Computed values

Task: estimate the r2SCAN + T-matrix and Boltzmann transport result for cadmium incorporated on the aluminum sublattice (Cd(Al)) in alpha-alumina (defects of charge -1 at 1×10²⁰ cm⁻³, no scattering by free electrons or holes, mean over crystal directions) (remark: this method missed its lab check on dopants that give free carriers; may not be converged in the phonon mesh).
Answer: LTC at 300 K with the defect modelled solely by its mass difference ΔM 30.6 W m-1 K-1